Compound & Space group & Case & Method & Result \\
\hline
CdSbAsO$_{5}$ & P$\bar{1}$ & - & GGA-PBEsol & optical absorption threshold at 10 per micron 3.365 eV; reflectance (589 nm) 15.92 %; refractive index at 589 nm 2.328; extinction coefficient κ (λ = 589 nm) 0.000; refractive index at 193 nm 1.835; extinction coefficient κ (λ = 193 nm) 1.088 \\
MoSiGe & P3$_{2}$12 & - & r²SCAN & optical absorption threshold at 10 per micron 1.119 eV; reflectance (589 nm) 53.09 %; refractive index at 193 nm 2.338; extinction coefficient κ (λ = 193 nm) 3.631 \\
ordered LiCu$_{3}$Zr$_{0.5}$Ti$_{0.5}$Te$_{4}$ & F$\bar{4}$3m & - & MS-B86bl & optical absorption threshold at 10 per micron 1.804 eV; reflectance (589 nm) 38.98 %; refractive index at 589 nm 3.900; extinction coefficient κ (λ = 589 nm) 1.248; refractive index at 193 nm 2.040; extinction coefficient κ (λ = 193 nm) 1.893 \\
BaSiN$_{2}$ & I$\bar{4}$2d & - & HSE & optical absorption threshold at 10 per micron 3.959 eV; reflectance (589 nm) 15.45 %; refractive index at 589 nm 2.295; extinction coefficient κ (λ = 589 nm) 0.000; refractive index at 193 nm 2.583; extinction coefficient κ (λ = 193 nm) 0.906 \\
Sn4Ge6S2Te7Se & Pm & - & optB86b-vdW & optical absorption threshold at 10 per micron 0.896 eV; reflectance (589 nm) 73.74 %; refractive index at 589 nm 4.059; extinction coefficient κ (λ = 589 nm) 6.019; refractive index at 193 nm 1.011; extinction coefficient κ (λ = 193 nm) 1.889 \\
ZnAlNO & Pca21 & - & mBEEF & optical absorption threshold at 10 per micron 4.375 eV; reflectance (589 nm) 11.54 %; refractive index at 589 nm 2.029; extinction coefficient κ (λ = 589 nm) 0.000; refractive index at 193 nm 2.269; extinction coefficient κ (λ = 193 nm) 0.414 \\
W$_{3}$TeO$_{12}$ & R$\bar{3}$ & - & GGA-PBEsol & optical absorption threshold at 10 per micron 2.521 eV; reflectance (589 nm) 28.83 %; refractive index at 589 nm 3.319; extinction coefficient κ (λ = 589 nm) 0.031; refractive index at 193 nm 0.980; extinction coefficient κ (λ = 193 nm) 0.979 \\
strontium bismuth oxide SrBi$_{2}$O$_{6}$ & P$\bar{3}$1m & Nb replacing Bi, with 25% niobium & TASK & optical absorption threshold at 10 per micron 3.109 eV; reflectance (589 nm) 13.24 %; refractive index at 589 nm 2.144; extinction coefficient κ (λ = 589 nm) 0.000; refractive index at 193 nm 1.959; extinction coefficient κ (λ = 193 nm) 0.633 \\
CsICl6 & R-3m & - & GGA-PBEsol & optical absorption threshold at 10 per micron 2.318 eV; reflectance (589 nm) 25.96 %; refractive index at 589 nm 3.077; extinction coefficient κ (λ = 589 nm) 0.009; refractive index at 193 nm 1.341; extinction coefficient κ (λ = 193 nm) 0.000 \\
indium gallium telluride InGaTe$_{3}$ & Cmc2$_{1}$ & - & r2SCAN+D3(BJ) & optical absorption threshold at 10 per micron 1.747 eV; reflectance (589 nm) 37.92 %; refractive index at 589 nm 3.948; extinction coefficient κ (λ = 589 nm) 0.978; refractive index at 193 nm 1.377 \\
Zn3HgV4O14 & C2 & - & r²SCAN & optical absorption threshold at 10 per micron 2.863 eV; reflectance (589 nm) 18.76 %; refractive index at 589 nm 2.528; extinction coefficient κ (λ = 589 nm) 0.000; refractive index at 193 nm 1.877; extinction coefficient κ (λ = 193 nm) 1.400 \\
gallium aluminum indium nitride GaAlInN$_{3}$ & Cc & - & HLE16 & optical absorption threshold at 10 per micron 3.400 eV; reflectance (589 nm) 18.21 %; refractive index at 589 nm 2.487; extinction coefficient κ (λ = 589 nm) 0.064; refractive index at 193 nm 2.379; extinction coefficient κ (λ = 193 nm) 1.033 \\
In$_{2}$AlAsSb$_{2}$ & P1 & - & r²SCAN & optical absorption threshold at 10 per micron 1.767 eV; reflectance (589 nm) 40.85 %; refractive index at 193 nm 0.866; extinction coefficient κ (λ = 193 nm) 2.303 \\
CuAgN2C2O2 & P-1 & - & M11 & optical absorption threshold at 10 per micron 8.886 eV; reflectance (589 nm) 7.053 %; refractive index at 589 nm 1.723; extinction coefficient κ (λ = 589 nm) 0.000; refractive index at 193 nm 1.909; extinction coefficient κ (λ = 193 nm) 0.000 \\
CaH4O2Cl2 & C2/m & - & GGA-PBEsol & optical absorption threshold at 10 per micron 6.175 eV; reflectance (589 nm) 5.596 %; refractive index at 589 nm 1.620; extinction coefficient κ (λ = 589 nm) 0.000; refractive index at 193 nm 2.099; extinction coefficient κ (λ = 193 nm) 0.240 \\
TeSeO$_{4}$ & Pmc2$_{1}$ & - & r2SCAN+D3(BJ) & optical absorption threshold at 10 per micron 4.211 eV; reflectance (589 nm) 14.85 %; refractive index at 589 nm 2.254; extinction coefficient κ (λ = 589 nm) 0.000; refractive index at 193 nm 2.067; extinction coefficient κ (λ = 193 nm) 1.446 \\
strontium lutetium fluoride SrLu$_{2}$F$_{8}$ & C2/m & - & GGA-PBEsol & optical absorption threshold at 10 per micron 7.843 eV; reflectance (589 nm) 6.019 %; refractive index at 589 nm 1.650; extinction coefficient κ (λ = 589 nm) 0.000; refractive index at 193 nm 1.850; extinction coefficient κ (λ = 193 nm) 0.000 \\
ScTaO4 & Pnc2 & - & r²SCAN & optical absorption threshold at 10 per micron 4.669 eV; reflectance (589 nm) 15.05 %; refractive index at 589 nm 2.268; extinction coefficient κ (λ = 589 nm) 0.000; refractive index at 193 nm 2.406; extinction coefficient κ (λ = 193 nm) 1.651 \\
ZnV2O6 & C2 & - & GGA-PBEsol & optical absorption threshold at 10 per micron 2.962 eV; reflectance (589 nm) 19.95 %; refractive index at 589 nm 2.615; extinction coefficient κ (λ = 589 nm) 0.000; refractive index at 193 nm 1.572; extinction coefficient κ (λ = 193 nm) 1.638 \\
B4AsP3 & P-43m & - & MGGAC & optical absorption threshold at 10 per micron 4.200 eV; reflectance (589 nm) 24.40 %; refractive index at 589 nm 2.953; extinction coefficient κ (λ = 589 nm) 0.007; refractive index at 193 nm 5.236; extinction coefficient κ (λ = 193 nm) 2.464 \\
ordered PbSe$_{0.375}$S$_{0.625}$ & P2/m & - & r²SCAN & optical absorption threshold at 10 per micron 1.747 eV; reflectance (589 nm) 44.65 %; refractive index at 589 nm 4.852; extinction coefficient κ (λ = 589 nm) 0.904; refractive index at 193 nm 0.803; extinction coefficient κ (λ = 193 nm) 1.551 \\
intermetallic ZrFe$_{2}$Sn & Fm$\bar{3}$m & - & r²SCAN & optical absorption threshold at 10 per micron 1.044 eV; refractive index at 589 nm 4.356; refractive index at 193 nm 1.705; extinction coefficient κ (λ = 193 nm) 2.244 \\
PdSiSe3 & C2/m & - & r2SCAN+rVV10 & optical absorption threshold at 10 per micron 1.796 eV; reflectance (589 nm) 33.50 %; refractive index at 589 nm 3.586; extinction coefficient κ (λ = 589 nm) 0.734; refractive index at 193 nm 1.977; extinction coefficient κ (λ = 193 nm) 1.658 \\
Cs$_{2}$TeCl$_{4}$I$_{2}$ & I4/mmm & - & RS-DDH & optical absorption threshold at 10 per micron 3.717 eV; reflectance (589 nm) 12.52 %; refractive index at 589 nm 2.095; extinction coefficient κ (λ = 589 nm) 0.000; refractive index at 193 nm 1.578; extinction coefficient κ (λ = 193 nm) 1.048 \\
PdGeSe$_{3}$ & C2/m & - & r2SCANh & optical absorption threshold at 10 per micron 2.308 eV; reflectance (589 nm) 33.90 %; refractive index at 589 nm 3.779; extinction coefficient κ (λ = 589 nm) 0.172; refractive index at 193 nm 2.180; extinction coefficient κ (λ = 193 nm) 1.725 \\
FeSi-type osmium monosilicide & - & - & WC & optical absorption threshold at 10 per micron 1.073 eV; reflectance (589 nm) 44.63 %; refractive index at 589 nm 4.266; extinction coefficient κ (λ = 589 nm) 1.758; refractive index at 193 nm 3.240; extinction coefficient κ (λ = 193 nm) 2.334 \\
ZrMoWO8 & Cc & - & r²SCAN & optical absorption threshold at 10 per micron 3.827 eV; reflectance (589 nm) 16.46 %; refractive index at 589 nm 2.365; extinction coefficient κ (λ = 589 nm) 0.000; refractive index at 193 nm 2.091 \\
Ca$_{6}$SnSiNF & F$\bar{4}$3m & - & GGA-PBEsol & optical absorption threshold at 10 per micron 0.938 eV; reflectance (589 nm) 40.51 %; refractive index at 589 nm 3.551; extinction coefficient κ (λ = 589 nm) 1.779; refractive index at 193 nm 0.738; extinction coefficient κ (λ = 193 nm) 1.463 \\
barium copper silver oxide Ba$_{2}$Cu$_{3}$AgO$_{4}$ & C2/m & - & GGA-PBEsol & optical absorption threshold at 10 per micron 2.320 eV; reflectance (589 nm) 25.46 %; refractive index at 589 nm 3.009; extinction coefficient κ (λ = 589 nm) 0.273; refractive index at 193 nm 1.606; extinction coefficient κ (λ = 193 nm) 1.242 \\
Cu4TiTe4 & I-42m & - & HSE & optical absorption threshold at 10 per micron 2.133 eV; reflectance (589 nm) 38.43 %; refractive index at 589 nm 4.226; extinction coefficient κ (λ = 589 nm) 0.378; refractive index at 193 nm 2.238; extinction coefficient κ (λ = 193 nm) 2.232 \\
barium aluminum oxide BaAl$_{4}$O$_{7}$ & Pmn2$_{1}$ & Ga replacing Al (site 2 of 2), with 6.25% gallium & r²SCAN & optical absorption threshold at 10 per micron 6.303 eV; reflectance (589 nm) 6.574 %; refractive index at 589 nm 1.690; extinction coefficient κ (λ = 589 nm) 0.000; refractive index at 193 nm 2.050; extinction coefficient κ (λ = 193 nm) 0.178 \\
NiCdF6 & R-3 & - & vdW-DF2 & optical absorption threshold at 10 per micron 1.677 eV; reflectance (589 nm) 22.80 %; refractive index at 589 nm 2.407; extinction coefficient κ (λ = 589 nm) 0.929; refractive index at 193 nm 1.238; extinction coefficient κ (λ = 193 nm) 0.478 \\